Calculated properties

formula & system & theory & result \\
\hline
gaseous TeBr3⁺ & singlet, cation of: tellurium tribromide & ωB97X-D3(BJ) & Te-Br distance (center to ligand) 2.401 Å; smallest Br-Te-Br angle 99 degrees; largest Br-Te-Br angle 100 degrees \\
gaseous TeBr2 & name: tellurium dibromide & ωB97X-D3(BJ) & Te-Br distance (center to ligand) 2.456 Å; Br-Te-Br angle 99 degrees \\